DFT-LDA predicts that the (100) surface of VGa3 (space group I4/mmm) (5.5 Å film) (remark: doubtful: it includes the strain energy of another functional's geometry) has a surface energy of 1.88 J m-2.
r²SCAN+SOC gives the Zn2In3 (100) surface (space group P4/mbm, tetragonal) (10.8 Å thick film) (remark: doubtful: it includes the strain energy of another functional's geometry) a surface energy of 0.53 J m-2.
r²SCAN+rVV10 gives the (010) surface of SrO2 (space group Immm) (10.9 Å film) a surface energy of 1.02 J m-2.
optPBE-vdW predicts that the Mg8Ag6Sn (0001) surface (space group R-3, rhombohedral) (11.2 Å thick film) (remark: doubtful: it includes the strain energy of another functional's geometry) has a surface energy of 0.80 J m-2.
hybrid DFT (HSE06) gives the Hf2ZnC (10-10) surface (space group P63/mmc, hexagonal) (5.6 Å thick film) (remark: doubtful: it includes the strain energy of another functional's geometry) a surface energy of 2.05 J m-2.
DFT (r2SCAN) gives the AgCu2Al2 (100) surface (space group P4/mbm, tetragonal) (3.6 Å thick film) a surface energy of 1.15 J m-2.
DFT (PBEsol) predicts that the (010) surface of Fe4ZnGa (space group C2/m) (6.0 Å film) has a surface energy of 2.30 J m-2.
BEEF-vdW gives the Si2CGe (100) surface (space group Fmm2, orthorhombic) (12.2 Å thick film) (remark: doubtful: it includes the strain energy of another functional's geometry) a surface energy of 1.00 J m-2.
OFR2 gives the TaCoCuAl (110) surface (space group F-43m, cubic) (10.5 Å thick film) (remark: doubtful: it includes the strain energy of another functional's geometry) a surface energy of 2.26 J m-2.
DFT (PBEsol) predicts that the MgCuP (10-10) surface (space group P-62m, hexagonal) (10.9 Å thick film) has a surface energy of 1.17 J m-2.
DFT (PBEsol) predicts that the Fe2Ir (100) surface (space group C2/m, monoclinic) (16.7 Å thick film) has a surface energy of 3.00 J m-2.
DFT (PBEsol) predicts that the MnRuNiAl (110) surface (space group F-43m, cubic) (4.1 Å thick film) has a surface energy of 2.27 J m-2.
hybrid DFT (HSE06) predicts that the TiV2Si6 (001) surface (space group C222, orthorhombic) (12.8 Å thick film) (remark: doubtful: it includes the strain energy of another functional's geometry) has a surface energy of 2.49 J m-2.
HISS gives the Rh2CoAl3 (101) surface (space group P4/mmm, tetragonal) (11.1 Å thick film) (remark: doubtful: it includes the strain energy of another functional's geometry) a surface energy of 2.76 J m-2.
DFT (r2SCAN) predicts that the IrPt8 (110) surface (space group I4/mmm, tetragonal) (17.6 Å thick film) has a surface energy of 2.00 J m-2.
PET-OMat-S (machine-learned potential) predicts that the Ta2Rh3 (010) surface (space group Fdd2, orthorhombic) (13.1 Å thick film) has a surface energy of 2.52 J m-2.